According to HISS, the N dopant at the O site of amorphous In-Zn-O with cation ratio In:Zn = 1:2 (mean across sites) (remark: a learned potential made the glass; not checked against measurements, and a related check on crystals missed) has a ΔE_rxn of O vacancy filling (½N2 reference, charge 0 → -1, EF = EC, negative when favored) of 0.51 eV and a ΔE_rxn of O vacancy filling (½N2 reference, charge +2 → -1, EF = EC, negative when favored) of 0.09 eV.
At the optB88-vdW//rev-vdW-DF2 level, the surface reaction C2H5_ads → CH3_ads + CH2_ads over Co(0001) (remark: the same calculation in rev-vdW-DF2 missed its lab check) shows an activation energy (Ea) relative to the adsorbed reactant state of 1.03 eV.
At the HSE06 ΔSCF on r2SCAN+rVV10 geometries level, a Si atom (in C3H7Cl2Si; bonded to C and 2 Cl, and to N of the surface) of the adsorbed product of the step N-H* + Si(nPr)Cl3 → N-Si(nPr)Cl2* + HCl on β-Si3N4(0001) surface with 6.0 NH2 and 6.0 NH groups per nm² (surface coverage 0.67 nm⁻²) (remark: not checked against measurements; the product may have lower forms) shows a core-level Si 2p3/2 binding-energy shift (relative to Si bonded to C and 3 Cl in gaseous Si(nPr)Cl3) of -2.58 eV.
At the PBE0-D3(BJ)//ωB97X-D3(BJ) level, the gas-phase dissociative electron attachment e⁻ + AlH3(thf) → AlH2(thf) + H⁻ (thf: tetrahydrofuran) (remark: not checked against measurements) shows a thermochemical threshold Eth(0 K) of 2.90 eV.
According to HSE06 ΔSCF, an O atom (bonded to 2 Si at 1.62 Å with an angle of 156°; 5.4 Å into the amorphous SiO2 from the interface) in a stack of model 2 of the SiO2/Si(111) interface (remark: atoms' shifts narrowly missed their lab check; one small model of the interface) has an O 1s chemical shift from the average binding energy in the bulk-like region of the amorphous SiO2 of 0.07 eV.
At the transition-state theory on r2SCAN+rVV10 (no better than guessing on published processes) level, the initial uptake of tricarbonyl(trimethylenemethane)ruthenium after the inhibitor butylphosphonic acid (100 Pa; a full layer wherever it stays) on pristine Ru(0001) compared to a-Al2O3 with a surface OH density of 7.2 per nm² (at 10 Pa precursor) (remark: this method missed its lab check on sticking probabilities; first steps on ideal surfaces, not a film's selectivity; one patch of a glass that a learned potential made; the slab has a lower form; this approach missed its lab check on selectivity; uptake on Ru(0001) is rough) shows an orders of magnitude by which uptake on Ru(0001) is faster than on Al2O3 at 150 °C of -29.9.
At the r2SCAN+rVV10 level, a free-standing (011) slab of nonpolar orthorhombic (Pbcn) HfO2 with 7 cation layers (bare slab, Miller indices for a 4.9 × 5.7 × 5.2 Å cell) (remark: not checked against measurements; the k-mesh can miss a band edge) shows a mean electron affinity χ of the two faces, referenced to the bulk conduction band minimum of 2.59 eV.
According to DD-r2SCAN, the phosphorus–hydrogen complex (P_Si–H_i) in 4H-silicon carbide (space group P63mc) (most stable geometry for each charge state) (remark: not checked against measurements) has a lowest principal value of the force dipole tensor at defect charge q = 0 (positive when it dilates the crystal) of -1.6 eV, an intermediate eigenvalue of the elastic dipole tensor in charge state 0 (positive for lattice expansion) of 0.1 eV and a maximum eigenvalue of the elastic dipole tensor Pij for q = 0 (positive = expansive) of 2.1 eV.
At the DFT (PBEsol) level, an extra O atom at an interstitial site in a stack of amorphous ZrO2 between TiN(001) electrodes (interface 1, 1.9 Å from the electrode's surface plane, 8.6×10¹³ /cm²) (remark: one site in one model; includes another atom's leaving its site; includes a wider rearrangement of the stack; far spins add noise; not checked against measurements) shows an E_form (EF = electrode Fermi level, μ referenced to molecular O2) of -5.88 eV.
At the r2SCAN + Boltzmann transport with electron-phonon scattering level, C40 niobium disilicide (remark: this method missed its lab check) shows an electron-phonon resistivity at 295 K along [100] of 39.9 μΩ cm, a phonon-limited electrical resistivity along c at 295 K of 21.2 μΩ cm, a phonon-limited resistivity 3/Tr(σ) at 295 K of 30.8 μΩ cm and a carrier mean free path of the electrons at 295 K, as the ρλ product over the electron-phonon resistivity of 6.53 nm.
At the DFT (PBEsol) level, La2B3Cl (space group P-6m2) (after r2SCAN structural relaxation) shows a product of bulk resistivity and electron mean free path for current along a, with constant mean free path of 45.8 ×10⁻¹⁶ Ω m², a product of bulk resistivity and electron mean free path for current along c, with constant mean free path of 32.4 ×10⁻¹⁶ Ω m² and a constant-mean-free-path ρλ (harmonic mean over the three principal axes) of 40.3 ×10⁻¹⁶ Ω m².
At the r2SCAN+rVV10//rev-vdW-DF2 level, the surface reaction MoF6* + H* → MoF5* + HF* on the Si-terminated Mo3Si(110) surface (remark: this method puts whole depositions too far uphill) shows a reaction energy with each species adsorbed separately of -0.01 eV.